First-principles data

| crystal | symmetry | case | method | remark | result |
|---|---|---|---|---|---|
| amorphous SiO$_2$ with a surface OH density of 4.1 nm⁻² | - | etch step (*O)2SiF2 + CH3F(g) → (*O)SiF3 + *OCH3 (CH3F breaking the Si-O back bond; once the site has reacted with 1 HF), at the Si that starts bonded to F at 1.57, F at 1.58, O at 1.60 and O at 1.61 Å, whose 1.61 Å bond breaks, 1.45 nm² cell | RPBE//r²SCAN+rVV10 | not checked against measurements; one patch of a glass that a learned potential made; one site of one small amorphous model; the surface is metastable, as it has a lower form | adsorption energy before reaction (negative if bound) 0.06 eV; reaction energy (from the separated reactants to the product) -0.11 eV; reaction energy (from the separated reactants to the product, at the best site found) -0.12 eV |
| Ru(0001) (clean surface) | - | ordered monolayer of the sulfonic acid C18H38O3S (R-SO3H → RSO3* + ½ H2, R = octadecyl), 3.97 molecules per nm², 1 per cell | r²SCAN+rVV10 on rev-vdW-DF2 geometries | this kind of calculation missed its lab check; such changes were mostly too negative | change in work function on coating -2.90 eV |
| single oxygen vacancy flanked by 2 N that substitute for 2 O, near the interface of amorphous Al$_2$O$_3$ on amorphous InGaZnO$_4$ | - | 0.6 Å into the amorphous Al2O3 from interface 1 | DFT (r2SCAN) | one site in one model; a metastable level in HSE06; includes a wider rearrangement of the stack; the same calculation in HSE06 missed its lab check | transition level above valence band of amorphous InGaZnO4 (+3/+2) 0.39 eV; transition level above valence band of amorphous InGaZnO4 (+2/+1) 0.72 eV; transition level above valence band of amorphous InGaZnO4 (+1/0) 0.96 eV |
| amorphous oxide of In and Ga in the atomic ratio 1:5 | - | O atom (bonded to 1 In and 2 Ga; 3.47 Å from the defect) at an O vacancy holding one H (charge +1; as H on metal; the missing O was bonded to 3 Ga; nearest metals Ga at 2.0 Å, Ga at 2.2 Å, Ga at 2.7 Å, Ga at 3.0 Å and Ga at 3.3 Å) | DFT (r2SCAN) | such values missed their lab check; a learned potential made the glass; includes a lasting rearrangement of the glass | quadrupole coupling C_Q of ¹⁷O 5.84 MHz; field-gradient asymmetry η 0.70 |
| Si(100) 2×1 with each dimer OH-capped on one atom and H-capped on the other, the OH-capped atoms all on the same side of the row, and 3.4 F per nm² substituted for OH | - | 1.18 nm² cell | r²SCAN+rVV10 | - | mean Bader charge before the modification (surface Si bonded to 1 F of the added atoms) 0.78 e; mean Bader charge after the modification (surface Si bonded to 1 F of the added atoms) 0.83 e; mean length of the intact back bonds to Si before the modification (surface Si bonded to 1 F of the added atoms) 2.378 Å; mean length of the intact back bonds to Si after the modification (surface Si bonded to 1 F of the added atoms) 2.375 Å |
| amorphous form of InGaZnO$_4$ | - | O atom (neighbours Ga at 1.86 Å (which has 4 O), Zn at 2.03 Å (5 O), In at 2.20 Å (6 O), In at 2.31 Å (6 O); 3.73 Å from the defect) at an O vacancy holding one H (charge +1; as H on metal; the missing O was bonded to 1 In, 2 Ga and 1 Zn; nearest metals Zn at 2.0 Å, Ga at 2.2 Å, In at 2.3 Å, Zn at 3.3 Å and Ga at 3.4 Å) | LAK on r²SCAN geometries | such values missed their lab check; a learned potential made the glass; includes a lasting rearrangement of the glass | quadrupole coupling C_Q of ¹⁷O -3.33 MHz; field-gradient asymmetry η 0.59 |
| Ir | Fm$\bar{3}$m | $\mathrm{Br_{i}}$ diffusion, under 1 bar of Br2, as if the solution stayed dilute and no compound formed | PBEsol + harmonic transition-state theory on rescaled r²SCAN geometries and vibrations | not checked against measurements; the small cell strains the interstitial, raising its energy; the small cell strains the saddle, raising its energy | log10 of the permeability in atoms/(m s) (100 °C) -148.2; log10 of the permeability in atoms/(m s) (400 °C) -74.3; log10 of the permeability in atoms/(m s) (800 °C) -39.9 |
| Si DB with three C nearest neighbours near the interface of SiO$_2$/4H-SiC, polar faces | - | 0.8 Å into the 4H-SiC from interface 1, the Si face, (0001), of 4H-SiC against SiO2, total charge +1, reaction: Si-H + H on an anion → bare Si + H2 | r²SCAN + transition-state theory with a kT/h prefactor | one path at one site in one model; the H2 is bound to the site; the same calculation in HSE06 missed its lab check | log10 of the zero-point-corrected forward rate per second (at 125 °C) 5.0; log10 of the zero-point-corrected forward rate per second (at 400 °C) 8.5; log10 of the zero-point-corrected reverse rate per second (at 125 °C) 9.9; log10 of the zero-point-corrected reverse rate per second (at 400 °C) 11.4 |
| dissociation of an isolated AsFBr molecule into AsBr and F⁻ upon capture of a free electron | - | - | r²SCAN-D4//ωB97X-D3(BJ) | not checked against measurements | thermochemical threshold energy at 0 K 1.06 eV |
| surface decomposition of CHCHN* to C$_2$H$_2$* + N* on the Si termination of NiSi$_2$(111) | - | - | rev-vdW-DF2 | the surface itself rearranges | C-N distance in the transition state (breaking bond) 1.99 Å; magnitude of the transition state's imaginary frequency (rigid slab) 380 cm-1; net Bader charge on the adsorbate in the transition state -2.67 e; zero-point correction to the forward barrier -0.09 eV |
| second intermediate in the aqueous cleavage of the Si-O bond of Si(NH2)3-OSiH3 (a cluster model of silicon oxynitride) by H3PO4 | - | 3 further explicit waters, etchant at 1 mol/L, associative path; at this point: adduct | B3LYP-D4/C-PCM | - | Si-O distance (bond to the leaving group) 1.936 Å |
| amorphous Al$_2$O$_3$ with 7.2 OH/nm² | - | bis(cyclopentadienyl)dihydridomolybdenum adsorbed on a full inhibitor layer of aniline (bound by aniline + OH* → C6H6N* + H2O; 4.5 per nm²), 1.11 nm² cell | optB88-vdW//r²SCAN+rVV10 | not checked against measurements; one patch of a glass that a learned potential made; the slab has a lower form | molecular adsorption energy (negative if bound) -0.64 eV |
| atomic hydrogen adsorbed on the Mo(110) surface at a cyclopentadienyl precoverage of 1.7 nm⁻² | - | 1.75 nm² cell | rev-vdW-DF2 | - | net Bader charge on the adsorbate -0.47 e; work function change on adsorption 0.04 eV; highest harmonic wavenumber of the adsorbate 1150 cm-1 |
| sinoite (Si$_2$N$_2$O) | - | $\mathrm{V_{Si}}$, net spin 1 μB at charge +1 and 0 μB at charge 0 | DD-r²SCAN | such values missed their lab check | emission width at 0 K (electron capture at charge +1) 0.67 eV; emission width at 0 K (hole capture at charge 0) 0.62 eV |
| monoclinic ZrO2 | P21/c | interstitial H, net spin 1 μB at charge 0 and 0 μB at charge -1, in a metastable form at charge 0 | HSE06 + one-dimensional multiphonon theory | one charge is never the lowest (negative U); such values missed their lab check badly, and real capture can be far faster | direct multiphonon capture cross-section at 300 K (electron capture at charge 0) 2.2e-16 cm²; direct multiphonon capture cross-section at 150 K (electron capture at charge 0) 1.5e-16 cm²; direct multiphonon capture cross-section at 450 K (electron capture at charge 0) 3.3e-16 cm²; direct multiphonon capture coefficient at 300 K (electron capture at charge 0) 1.5e-09 cm³/s; activation energy of the capture cross-section near 300 K (electron capture at charge 0) 0.02 eV |
| NaCl-type Al$_{0.67}$Sc$_{0.33}$N with In substituting 12.5% of the cations | - | stress-free, one quasi-random Al26Sc16In6N48 cell | r²SCAN+rVV10 | this method missed its lab check | energy relative to the wurtzite phase 169.3 meV per formula unit |